Compound & Space group & System & Method & Remark & Result \\
\hline
WC-type molybdenum monocarbide & - & biaxially strained by +1% in the (0001) plane & GGA-PBEsol & - & density of states within about 0.2 eV of the Fermi level 0.215 states/eV per atom; mean Fermi velocity 5.713 10⁵ m/s; energy relative to the unstrained cell 4.914 meV/atom; mean in-plane stress, positive in tension 7.629 GPa \\
B$_3$N$_2$P & C222 & P = 1.5 GPa & GFN1-xTB (tight binding) & - & volume 7.8 Å³/atom \\
Mn$_2$AlGe & I4mm & - & r2SCAN+rVV10 & doubtful: the cells may be in different spin or electronic states, so their differences needn't come from the stated change & density of states within about 0.2 eV of the Fermi level 0.581 states/eV per atom; mean Fermi velocity 2.118 10⁵ m/s \\
HgGa$_4$Sb$_4$Te & R3m & uniaxially strained by -1% along [11-20] & r²SCAN & - & volume 29.9 Å³/atom \\
Ta$_2$MoWN$_4$ & Amm2 & - & PET-OMat-S (machine-learned potential) & - & volume 10.6 Å³/atom \\
ordered Sn$_{0.75}$Ge$_{0.25}$Te & P3m1 & - & rVV10 & - & volume 35.7 Å³/atom \\
ScInS$_2$ & R3m & -3.6% biaxial (0001) strain at constant perpendicular cell length & BLYP & - & energy relative to the unstrained cell 23.06 meV/atom; mean in-plane stress, positive in tension -4.441 GPa \\
TiV2S4Se2 & P-3m1 & on the lattice of TiSn2S4Se2 & rVV10 & - & mean distance to the nearest neighbour 2.507 Å; mean distance from the V site to its 6 nearest neighbours 2.538 Å \\